Simulation summary

[SevenNet-0 (machine-learned potential)] Y₂Al₃SnSi (Cm), In-for-Sn substitution, 1 in 4: substitution energy E_sub = 0.3 eV
[SevenNet-0 (machine-learned potential)] ordered Hf₀.₂Ti₀.₈N (R3̄m), Zr-for-Hf substitution, 1 in 4: substitution energy E_sub = 0.4 eV
[LDA] AgCuIn₄ (I422), Pt-for-Ag substitution, 1 in 4 (remark: doubtful: it includes the strain energy of another functional's geometry): substitution energy E_sub = -1.3 eV
[PBE] LuScSi2O7 (C2), F substituting for O (site 3 of 4), 1 in 21: substitution energy E_sub = 2.5 eV